PBE0-D3(BJ)//ωB97X-D3(BJ) predicts that the gas-phase dissociative electron attachment e⁻ + PMe2(NHMe) → PMe2 + NHMe⁻ (remark: not checked against measurements) has a 0 K thermochemical limit for the reaction of 2.79 eV.

ωB97M-V//ωB97X-D3(BJ) predicts that the gas-phase dissociative ionization e⁻ + MoEtCl3 → MoCl3 + C2H5⁺ + 2 e⁻ (remark: not checked against measurements) has a 0 K thermochemical limit for the reaction of 10.12 eV.